formula; space group; method; mass that the first step gives off as F2 [%]
BeMnF6 (beryllium manganese fluoride); Imm2; r²SCAN+U; 10.7
Al3Sn2F17; Cm; r²SCAN; 5.9
MnZrF8 (manganese zirconium fluoride); C2; r²SCAN+U; 6.4